Simulation summary

Task: estimate the r2SCAN+rVV10 result for TlCaF3 in C2/m.
Answer: density 5.87 g/cm³ and cohesive energy 4.73 eV/atom

Q: What does r2SCAN+rVV10 give for Ag₂Y in I4/mmm?
A: The density is 8.08 g/cm³, the energy above competing phases is -41 meV/atom, the cohesive energy is 3.87 eV/atom and the states at Fermi level is 0.38 per eV per atom.

Q: What does r2SCAN+rVV10 give for CuMgGe in P4/nmm?
A: The density is 5.50 g/cm³, the energy above competing phases is 2 meV/atom, the cohesive energy is 3.53 eV/atom and the states at Fermi level is 0.27 per eV per atom.

Task: estimate the r2SCAN+D4 result for CdSO4 in Cmcm.
Answer: density 4.46 g/cm³ and energy above competing phases 6 meV/atom
Experiment gives CdSO4 (orthorhombic, Pmn21) a density of 4.691 g/cm³.

Task: estimate the r²SCAN result for PtSr₂ in Fm3̄m.
Answer: density 6.19 g/cm³, cohesive energy 3.80 eV/atom and states at Fermi level 0.102 per eV per atom

Task: estimate the r²SCAN result for Ag4(PO4)I in P21/m.
Answer: density 6.52 g/cm³, energy above competing phases 3 meV/atom and cohesive energy 3.80 eV/atom

Task: estimate the r²SCAN result for TcCo₂O₆ in P3̄1m.
Answer: density 6.37 g/cm³, energy above competing phases 50 meV/atom, cohesive energy 5.01 eV/atom and states at Fermi level 0.36 per eV per atom

Task: estimate the PBEsol result for AuSn3Sb6 in R-3m.
Answer: density 7.88 g/cm³ and states at Fermi level 0.42 per eV per atom